When Ge at the Bi position in Bi2MnS4 (space group I41/amd, No. 141) (1 in every 8 substituted) is calculated with DFT (PBEsol) (remark: doubtful), the net spin magnetic moment per cell is 0.001 Bohr magnetons and the highest spin magnetic moment among all atomic sites is 3.898 Bohr magnetons.
When Cl substituting for Se (site 2 of 3) in HfZrSSe3 (space group P2/m) (1 in 12) is calculated with DD-r²SCANH (remark: doubtful), the net spin magnetic moment per cell is 0.250 Bohr magnetons and the highest spin magnetic moment among all atomic sites is 0.064 Bohr magnetons.
We ran DFT (r2SCAN) on Ge at the N position in AgCNO (space group P21/m, No. 11) (1 in every 8 substituted) and found that its net spin magnetic moment per cell is 1 Bohr magnetons and its highest spin magnetic moment among all atomic sites is 0.081 Bohr magnetons.
We ran DFT (LDA) on P at the O position (next to 3 Nb) in R-niobium pentoxide (1 in every 30 substituted) and found that its net spin magnetic moment per cell is 1.001 Bohr magnetons and its highest spin magnetic moment among all atomic sites is 0.344 Bohr magnetons.
When a neutral Al-on-Zn antisite defect in Al3CrO8Zn2 (space group R-3m, No. 166) (simulation box of 28 atoms) is calculated with SCAN+rVV10 (remark: doubtful: the moment doesn't fit the electron count, so bands are partly filled on this k-mesh), the net spin magnetic moment per cell is 5.568 Bohr magnetons and the highest spin magnetic moment among all atomic sites is 3.030 Bohr magnetons.
We ran TASK on I at the Se position (site 1 of 3) in SSe3Si2 (space group Cm, No. 8) (1 in every 24 substituted) and found that its net spin magnetic moment per cell is 0.995 Bohr magnetons and its highest spin magnetic moment among all atomic sites is 0.176 Bohr magnetons.
When a neutral K vacancy (site 2 of 2) in Br6K2ScTl (space group R3, No. 146) (simulation box of 30 atoms) is calculated with r²SCAN+D3(BJ)-ATM, the net spin magnetic moment per cell is 1 Bohr magnetons and the highest spin magnetic moment among all atomic sites is 0.231 Bohr magnetons.
We ran mBEEF on Si at the P position in a sheet of CrO5P (1 in every 4 substituted) and found that its net spin magnetic moment per cell is 3 Bohr magnetons and its highest spin magnetic moment among all atomic sites is 0.935 Bohr magnetons.
When Fe substituting for Zn (site 2 of 2) in HZn2BO4 (space group P21) (1 in 8) is calculated with MGGAC, the net spin magnetic moment per cell is 4 Bohr magnetons and the highest spin magnetic moment among all atomic sites is 3.650 Bohr magnetons.
We ran DFT (r2SCAN) on S at the Br position in hexagonal lanthanum bromide (1 in every 18 substituted) and found that its net spin magnetic moment per cell is 1 Bohr magnetons and its highest spin magnetic moment among all atomic sites is 0.497 Bohr magnetons.
We ran DFT (PBEsol) on Mn at the Cr position in chromium oxide trifluoride (CrOF3) (space group P41, No. 76) (1 in every 8 substituted) and found that its net spin magnetic moment per cell is 9 Bohr magnetons and its highest spin magnetic moment among all atomic sites is 1.506 Bohr magnetons.
We ran DFT (PBEsol) on Cd at the Si position (site 2 of 2) in beta-iron disilicide (3.12% Cd substitution) (remark: doubtful: the moment doesn't fit the electron count, so bands are partly filled on this k-mesh) and found that its net spin magnetic moment per cell is 1.015 Bohr magnetons and its highest spin magnetic moment among all atomic sites is 0.290 Bohr magnetons.